DFT results

Sc2ZrGa4 (I4/mmm) | r2SCAN meta-GGA | atomic volume 18.6 Å^3/atom
Cu6InAl6 (Immm) | r2SCAN meta-GGA (remark: metallic, and in good metals electrons carry most of the heat) | B/G ratio 3.04 | compressional wave velocity 5.27 km/s | vt 2.52 km/s | Debye velocity 2.83 km/s | θ_Debye 348 K | minimal lattice thermal conductivity (k_min) 0.98 W/(m·K)
ScPdAu (I4mm) | r2SCAN meta-GGA | average interband ε₂ between 800 and 2500 nm 24
La8NiRuRh2 (P2/m) | r2SCAN meta-GGA | distance between the nearest lanthanum and ruthenium atoms 2.80 Å | distance between the nearest lanthanum and nickel atoms 2.81 Å | distance between the nearest lanthanum and rhodium atoms 2.83 Å
Ta2Mo3 (I4/mmm) | r2SCAN meta-GGA | total DOS at the Fermi energy calculated with SOC 0.55 per eV per atom
Mg2Ir2Ge (P4/mbm) | r2SCAN meta-GGA | Ir 5d projected DOS at the Fermi level (states/eV per Ir atom) 0.71 | Ge 4s projected DOS at the Fermi level (states/eV per Ge atom) 0.078 | Ge 4p projected DOS at the Fermi level (states/eV per Ge atom) 0.43
C16H28Cl6MnN4 (P-1) | r2SCAN+rVV10 | stiffness coefficient c11 34.0 GPa | stiffness coefficient c12 13.2 GPa | stiffness coefficient c13 19.8 GPa | stiffness coefficient c22 27.8 GPa | stiffness coefficient c23 15.3 GPa | stiffness coefficient c33 39.3 GPa
Rb2PbMnCl6 (Fm-3m) | r2SCAN+U+rVV10 shifted to the HSE06 gap | E_onset (direct absorption, α = 10/μm) 4.70 eV | direct absorption coefficient at 589 nm 0.00 per μm | ideal solar cell efficiency for a 0.5 μm thick absorber with direct absorption only 0.0 %
Sc5Mg2Co2 (Cmce) | r2SCAN meta-GGA | avg. Bader vol. (Sc) 15.0 Å³ | avg. Bader vol. (Mg) 31.2 Å³ | avg. Bader vol. (Co) 25.5 Å³
BaGa2Ge2O8 (C2/c) | r2SCAN meta-GGA | elastic shear modulus 26.6 GPa | E 71.3 GPa | Poisson's ratio (μ) 0.34 | mass per unit volume 4.44 g cm⁻³ | bulk modulus B 73.2 GPa | universal elastic anisotropy (AU) 0.88
Pb4Sn3WO13 (R3m) | r2SCAN shifted to the HSE06 gap | theoretical absorption edge offset above Eg 0.75 eV | E_onset (direct absorption, α = 10/μm) 3.61 eV | direct absorption coefficient at 589 nm 0.00 per μm | ideal solar cell efficiency for a 0.5 μm thick absorber with direct absorption only 3.0 %
CuScSnSeS2 (Cmcm) | HSE06 hybrid DFT | theoretical smallest direct band-gap energy Eg,dir 1.93 eV | theoretical E_gap with SO coupling 1.25 eV | theoretical direct band gap with SOC 1.90 eV
V5Mo6Al (Cmmm) | r2SCAN meta-GGA | per-atom electron population of the occupied V(3d) states 3.9 | EF-referenced center of mass of the occupied V 3d partial DOS -1.58 eV | per-atom electron population of the occupied Mo(4d) states 5.3 | EF-referenced center of mass of the occupied Mo 4d partial DOS -2.45 eV | per-atom electron population of the occupied Al(3p) states 2.4 | EF-referenced center of mass of the occupied Al 3p partial DOS -3.00 eV
Sr2Ca2Bi2O (I4/mmm) | r2SCAN+rVV10 | electron effective mass m* 0.22 mₑ
Rb2IClF6 (P1) | r2SCAN meta-GGA | m*h (∥ [11−1]) 4.7 mₑ
Ta4BC2 (Cmcm) | r2SCAN meta-GGA | atomic volume 12.4 Å^3/atom
YRhGe2 (R-3m) | r2SCAN meta-GGA | per-atom electron population of the occupied Ge(4p) states 2.8 | EF-referenced center of mass of the occupied Ge 4p partial DOS -3.37 eV
LiGaBr4 (P21/c) | r2SCAN+rVV10 | avg. Bader charge (Li) 0.91 e | avg. Bader charge (Ga) 1.40 e | avg. Bader charge (Br) -0.58 e
LaRhAl4Ge2 (P4/mmm) | r2SCAN meta-GGA | imaginary dielectric function ε2 (interband only) at 0.5 eV 40 | imaginary dielectric function ε2 (interband only) at 0.75 eV 25 | imaginary dielectric function ε2 (interband only) at 1 eV 24 | imaginary dielectric function ε2 (interband only) at 1.25 eV 27 | imaginary dielectric function ε2 (interband only) at 1.5 eV 29 | imaginary dielectric function ε2 (interband only) at 2 eV 24
CsLiRuF6 (P312) | r2SCAN meta-GGA | avg. Bader vol. (Cs) 36.7 Å³ | avg. Bader vol. (Li) 3.0 Å³ | avg. Bader vol. (Ru) 10.7 Å³ | avg. Bader vol. (F) 15.9 Å³
LiBaCoF6 (P21/c) | r2SCAN+U | EFG tensor eigenvalue Vzz for Li -0.082 ×10²¹ V/m² | EFG asymmetry parameter η at the Li site 0.61 | magnitude of the Li quadrupole coupling constant 0.080 MHz | highest Li NQR frequency 0.042 MHz | EFG tensor eigenvalue Vzz for Ba -7.12 ×10²¹ V/m² | EFG asymmetry parameter η at the Ba site 0.53
Pd7P2Te (I4/mmm) | r2SCAN meta-GGA | per-atom electron population of the occupied Te(5p) states 4.0 | EF-referenced center of mass of the occupied Te 5p partial DOS -4.76 eV
Y6O (Pnma) | r2SCAN meta-GGA | bulk modulus 52 GPa
ordered HgI0.5Br0.5 (I4mm) | r2SCAN+rVV10 | avg. Bader charge (Hg) 0.38 e | avg. Bader charge (I) -0.28 e | avg. Bader charge (Br) -0.48 e
Ca5Bi2As2 (Cmce) | r2SCAN+rVV10 | total DOS at the Fermi energy calculated with SOC 0.32 per eV per atom
YPd2Al (P63/mmc) | r2SCAN meta-GGA | spectral width of the indefinite-permittivity range 0.00 eV | average interband ε₂ between 800 and 2500 nm 29
Ir5Zn2GeB2 (P4/mbm) | r2SCAN meta-GGA | avg. Bader charge (Ir) -0.54 e | avg. Bader charge (Zn) 0.82 e | avg. Bader charge (Ge) 0.61 e | avg. Bader charge (B) 0.21 e
Cu3Fe2(SeO3)6 (P21/c) | r2SCAN+U | avg. Bader charge (Cu) 1.28 e | avg. Bader charge (Fe) 1.98 e | avg. Bader charge (Se) 2.10 e | avg. Bader charge (O) -1.13 e
V5Se8 (C2/m) | r2SCAN meta-GGA | electronic density of states at the Fermi level N(EF) 0.060 per eV per atom
Sr2Au3InAl4 (P-4m2) | r2SCAN meta-GGA | Sr 4d projected DOS at the Fermi level (states/eV per Sr atom) 0.53 | Au 5d projected DOS at the Fermi level (states/eV per Au atom) 0.089 | In 5s projected DOS at the Fermi level (states/eV per In atom) 0.043 | In 5p projected DOS at the Fermi level (states/eV per In atom) 0.27 | Al 3p projected DOS at the Fermi level (states/eV per Al atom) 0.48
K2HgAcF8 (P-1) | r2SCAN shifted to the HSE06 gap | static refractive index n(0) 1.62 | high-frequency dielectric constant 2.61 | 589 nm refractive index 1.70 | birefringence Δn at long wavelengths 0.216 | refractive-index anisotropy at 589 nm 0.300 | E_onset (direct absorption, α = 1/μm) 2.38 eV
Cu2AuSn4 (R-3m) | r2SCAN meta-GGA | σ_abs/V for a small spherical nanoparticle in water at λ = 400–700 nm 9.2 μm²/μm³ | σ_abs/V for a small spherical nanoparticle in water at λ = 700–1350 nm 2.5 μm²/μm³